{"compound": "In at the coincidence interface of Cu(111) with Ti-terminated TiN(111)", "system": "substituting on the most compressed Cu site, one solute atom per 0.66 nm², matched at 4:3 surface cells, rotated by 30°, TiN strained by -2.4% and -2.4%", "method": "r2SCAN", "remark": "not checked against measurements; an idealized interface, with no sites tried inside the TiN", "E_seg relative to a substitutional site in bulk Cu (negative if bound) [eV]": -0.01}
{"compound": "adsorbate-free Si(100) with buckled Si-Si dimers in a p(2×2) arrangement", "system": "F atom (bonded to Ta; F-Ta 1.83 Å) of intact adsorbed TaF5, at a coverage of 0.85/nm²", "method": "HSE06 ΔSCF on r2SCAN+rVV10 geometries", "remark": "not checked against measurements; partly dissociated, with a bond stretched by over 18%; less sure, as electrons probably drifted into a level that the hole pulls down", "F 1s core-level shift relative to F bonded to Ta in gas-phase TaF5 (heavy-atom neighbor at 1.88 Å) [eV]": -1.06}
{"compound": "Cu", "space_group": "Fm-3m", "system": "S migration by the interstitial mechanism, under 1 bar of S2, as if the solution stayed dilute and no compound formed", "method": "r2SCAN + harmonic transition-state theory", "remark": "not checked against measurements; the small cell strains the saddle, raising its energy", "log₁₀ of the permeability Φ (atoms m⁻¹ s⁻¹) at 100 °C": -19.0, "log₁₀ of the permeability Φ (atoms m⁻¹ s⁻¹) at 400 °C": -2.5, "log₁₀ of the permeability Φ (atoms m⁻¹ s⁻¹) at 800 °C": 5.2}
{"compound": "amorphous MoO3 slab with a surface OH density of 4.1 per nm², modeling the native oxide on molybdenum", "system": "reaction Ru(tmm)(CO)3 → Ru(tmm)(CO)2* + CO (Ru(tmm)(CO)3 = tricarbonyl(trimethylenemethane)ruthenium) at a full inhibitor layer of acetic acid (bound by AcOH + OH* → C2H3O2* + H2O; 4.1 per nm²), at a gas pressure of 10 Pa, in a 1.46 nm² simulation cell", "method": "transition-state theory on r2SCAN+rVV10", "remark": "not checked against measurements; a structure isn't fully relaxed; from a constrained structure, not a true saddle; one patch of a glass that a learned potential made; the reference layer relaxed to a lower form; with estimated vibrations", "common logarithm of the net per-site reaction rate in s⁻¹ at 150 °C, competition from other reactions ignored": -15.0, "common logarithm of the net per-site reaction rate in s⁻¹ at 250 °C, competition from other reactions ignored": -12.2, "common logarithm of the net per-site reaction rate in s⁻¹ at 350 °C, competition from other reactions ignored": -10.2}
{"compound": "O6 Pb2 Ti1 Zr1", "space_group": "R3m", "system": "interstitial W atom (W_i), each chemical potential set to the energy per atom of the pure element", "method": "HSE06", "remark": "a lower state may be missing; an unsure finite-size correction; a hybrid suits this metal reservoir poorly; not checked against measurements", "defect formation energy with EF halfway between the VBM and CBM [eV]": 1.86, "lowest-formation-energy charge state at midgap [e]": 6, "formation energy at the VBM for charge state +6 [eV]": -9.92}
{"compound": "gaseous HfEt⁺", "system": "singlet, rearranged, cation of: ethylhafnium", "method": "PBE0-D3(BJ)//ωB97X-D3(BJ)", "singlet-to-triplet electronic energy change [eV]": 0.12}
{"compound": "Ga2O3 in the amorphous phase", "system": "Ga atom (bonded to 4 O; 3.07 Å from the defect) at an O vacancy (charge +2; the missing O was bonded to 3 Ga; nearest metals Ga at 2.1 Å, Ga at 2.1 Å, Ga at 2.3 Å, Ga at 2.7 Å and Ga at 3.1 Å)", "method": "LAK on r2SCAN geometries", "remark": "such values missed their lab check; a learned potential made the glass", "quadrupole interaction constant C_Q of the ⁷¹Ga nucleus [MHz]": -19.5}
{"compound": "InP", "space_group": "P63mc", "system": "prismatic stacking fault on (11-20), with a shift of 1/2[1-101]", "method": "r2SCAN", "expansion normal to the fault plane [Å]": 0.271}
{"compound": "amorphous oxide of Ga and Zn in the atomic ratio 5:1", "system": "Ga atom (neighbours O at 1.88, 1.88, 2.03 and 2.06 Å; nearest metal Ga at 2.85 Å; 2.18 Å from the defect) with the most spin in its sphere at an O vacancy holding two H (charge +1; as one H on metal and a hydroxyl; the missing O was bonded to 3 Ga; nearest metals Ga at 1.8 Å, Ga at 1.9 Å, Ga at 2.3 Å, Zn at 2.8 Å and Ga at 3.0 Å)", "method": "LAK on r2SCAN geometries", "remark": "not checked against measurements; a learned potential made the glass; the isotropic part lacks core polarization; this form is never the stable one in HSE06", "isotropic hyperfine parameter for ⁶⁹Ga [MHz]": 2982, "principal ⁶⁹Ga hyperfine coupling constant of smallest magnitude [MHz]": 2909, "⁶⁹Ga hyperfine tensor eigenvalue of second-largest magnitude [MHz]": 2914, "⁶⁹Ga hyperfine coupling Azz (largest-magnitude principal value) [MHz]": 3124}
{"compound": "a free-standing (110) film of 8 cation layers cut from monoclinic (P21/c) HfO2", "system": "with 3 HCl taken up on each face per 38 Å² cell", "method": "r2SCAN+rVV10", "remark": "not checked against measurements; some molecules are loosely bound and turn easily; sensitive to the arrangement of H", "ECN of cation layer 7 from the higher-vacuum-level face": 6.8, "ECN of cation layer 8 from the higher-vacuum-level face": 6.1}
{"compound": "clean (0001) surface of ruthenium", "system": "reaction Ru(chd)(CO)3 → Ru(chd)(CO)2* + CO* (Ru(chd)(CO)3 = tricarbonyl(1,3-cyclohexadiene)ruthenium) at a full inhibitor layer of ethanol (bound by EtOH → C2H5O* + ½ H2; 5.7 per nm²), less one molecule per cell,, slab cell with a surface area of 1.57 nm²", "method": "r2SCAN+rVV10", "remark": "the inhibitors move aside, over an unknown barrier", "q_Bader of the reacting C atom at the transition state [e]": 0.71}
{"compound": "gas-phase reaction GaH2I → GaH + HI", "method": "r2SCAN-D4//PBE0-D3(BJ)", "remark": "not checked against measurements", "reaction enthalpy change, ΔH_rxn (298 K) [kJ mol⁻¹]": 209.8}